Calculated properties

[r2SCAN+rVV10] Sr2CaSnH2 [Cmcm]: computed direct band gap = 0.54 eV, computed fundamental gap including spin–orbit effects = 0.51 eV
[r²SCAN] EuPdCd [Pnma]: Eu 5d PDOS per atom integrated over occupied states = 1.8, centroid of the occupied Eu 5d PDOS (EF = 0) = -2.35 eV, Eu 4f PDOS per atom integrated over occupied states = 6.8, centroid of the occupied Eu 4f PDOS (EF = 0) = -0.37 eV, Pd 4d PDOS per atom integrated over occupied states = 9.5, centroid of the occupied Pd 4d PDOS (EF = 0) = -2.96 eV